Simulation summary

Ag1 Bi1 S4 Zr1 (Imma)
functional: DFT-r2SCAN
second-order elastic constant C44: 29.9 GPa
second-order elastic constant C55: 30.6 GPa
second-order elastic constant C66: 14.7 GPa

YSbO4 (P-1)
functional: DFT-r2SCAN
second-order elastic constant C44: 67.1 GPa
second-order elastic constant C55: 27.5 GPa
second-order elastic constant C66: 101 GPa
second-order elastic constant C14: -21.4 GPa
second-order elastic constant C15: -14.1 GPa
second-order elastic constant C16: -2.7 GPa

Ti4N (Cmmm)
functional: DFT-r2SCAN
remark: elastically unstable
second-order elastic constant C44: 74.6 GPa
second-order elastic constant C55: 118 GPa
second-order elastic constant C66: -31.6 GPa

Bi2In3O8 (C2/m)
functional: DFT-r2SCAN
second-order elastic constant C11: 141 GPa
second-order elastic constant C12: 103 GPa
second-order elastic constant C13: 86.3 GPa
second-order elastic constant C22: 199 GPa
second-order elastic constant C23: 120 GPa
second-order elastic constant C33: 184 GPa

B1 Mg1 Pt2 (P6₂22)
functional: DFT-r2SCAN
second-order elastic constant C11: 188 GPa
second-order elastic constant C12: 139 GPa
second-order elastic constant C13: 163 GPa
second-order elastic constant C33: 213 GPa
second-order elastic constant C44: 24.8 GPa

Mo1 O4 Zn1 (C2/c)
functional: r2SCAN+rVV10
second-order elastic constant C44: 34.1 GPa
second-order elastic constant C55: 66.0 GPa
second-order elastic constant C66: 22.6 GPa
second-order elastic constant C15: -3.2 GPa
second-order elastic constant C25: 3.6 GPa
second-order elastic constant C35: -5.6 GPa

Ba1 Bi2 Ga1 (C2/c)
functional: r2SCAN+rVV10
second-order elastic constant C44: 16.7 GPa
second-order elastic constant C55: 10.0 GPa
second-order elastic constant C66: 16.8 GPa
second-order elastic constant C15: -0.1 GPa
second-order elastic constant C25: 1.1 GPa
second-order elastic constant C35: 2.3 GPa

Au5 Cs7 O2 (Immm)
functional: DFT-r2SCAN
second-order elastic constant C11: 30.2 GPa
second-order elastic constant C12: 7.6 GPa
second-order elastic constant C13: 8.2 GPa
second-order elastic constant C22: 41.6 GPa
second-order elastic constant C23: 12.4 GPa
second-order elastic constant C33: 23.5 GPa

Cu4P3Se4 (P-1)
functional: DFT-r2SCAN
second-order elastic constant C45: 2.8 GPa
second-order elastic constant C46: -2.1 GPa
second-order elastic constant C56: -6.0 GPa

As4 Cr3 Ni1 (P2/m)
functional: DFT-r2SCAN
second-order elastic constant C44: 49.6 GPa
second-order elastic constant C55: 86.7 GPa
second-order elastic constant C66: 91.5 GPa
second-order elastic constant C15: 2.1 GPa
second-order elastic constant C25: 1.1 GPa
second-order elastic constant C35: 1.8 GPa

Y2CuSn6 (Cmmm)
functional: DFT-r2SCAN
second-order elastic constant C44: 40.5 GPa
second-order elastic constant C55: 49.2 GPa
second-order elastic constant C66: 44.4 GPa

epsilon-Ag₂V₄O₁₁
functional: DFT-r2SCAN
second-order elastic constant C11: 115 GPa
second-order elastic constant C12: 91.3 GPa
second-order elastic constant C13: 41.3 GPa
second-order elastic constant C22: 284 GPa
second-order elastic constant C23: 89.0 GPa
second-order elastic constant C33: 107 GPa

Al1 Au1 Te1 (C2/m)
functional: r2SCAN+rVV10
second-order elastic constant C46: 23.2 GPa

Al3 C3 Mo4 Sc2 (Cmcm)
functional: DFT-r2SCAN
second-order elastic constant C11: 280 GPa
second-order elastic constant C12: 82.2 GPa
second-order elastic constant C13: 117 GPa
second-order elastic constant C22: 317 GPa
second-order elastic constant C23: 108 GPa
second-order elastic constant C33: 311 GPa

O4 Ru1 Ta1 (I4₁md)
functional: DFT-r2SCAN
second-order elastic constant C11: 572 GPa
second-order elastic constant C12: 36.3 GPa
second-order elastic constant C13: 191 GPa
second-order elastic constant C33: 317 GPa
second-order elastic constant C44: 104 GPa
second-order elastic constant C66: 37.9 GPa

Ag1 Ru1 Ti4 (P4/mmm)
functional: DFT-r2SCAN
second-order elastic constant C11: 281 GPa
second-order elastic constant C12: 67.9 GPa
second-order elastic constant C13: 101 GPa
second-order elastic constant C33: 182 GPa
second-order elastic constant C44: 84.4 GPa
second-order elastic constant C66: 57.7 GPa

Al1 Rh2 Zn1 (Pmma)
functional: DFT-r2SCAN
second-order elastic constant C44: 118 GPa
second-order elastic constant C55: 77.5 GPa
second-order elastic constant C66: 118 GPa

B2 Mg3 Mn1 O8 (C2/m)
functional: r2SCAN+U
second-order elastic constant C11: 290 GPa
second-order elastic constant C12: 64.5 GPa
second-order elastic constant C13: 96.7 GPa
second-order elastic constant C22: 271 GPa
second-order elastic constant C23: 82.3 GPa
second-order elastic constant C33: 385 GPa

Ca1 Nb4 O11 (P6₃22)
functional: DFT-r2SCAN
remark: elastically unstable
second-order elastic constant C11: 199 GPa
second-order elastic constant C12: 204 GPa
second-order elastic constant C13: 110 GPa
second-order elastic constant C33: 360 GPa
second-order elastic constant C44: 81.5 GPa

La1 Zn4 (Cmcm)
functional: DFT-r2SCAN
second-order elastic constant C44: 38.6 GPa
second-order elastic constant C55: 54.0 GPa
second-order elastic constant C66: 36.9 GPa

Rb2SiP4O13 (P-1)
functional: DFT-r2SCAN
second-order elastic constant C11: 129 GPa
second-order elastic constant C12: 25.1 GPa
second-order elastic constant C13: 18.8 GPa
second-order elastic constant C22: 94.8 GPa
second-order elastic constant C23: 6.3 GPa
second-order elastic constant C33: 47.3 GPa

Cu2 Mg3 Y2 (C2/m)
functional: DFT-r2SCAN
second-order elastic constant C46: 3.3 GPa

Lu1 O4 W1 (P2/c)
functional: r2SCAN+U
second-order elastic constant C11: 341 GPa
second-order elastic constant C12: 112 GPa
second-order elastic constant C13: 139 GPa
second-order elastic constant C22: 220 GPa
second-order elastic constant C23: 133 GPa
second-order elastic constant C33: 294 GPa

CaBi2O4 (C2/m)
functional: DFT-r2SCAN
second-order elastic constant C46: 11.6 GPa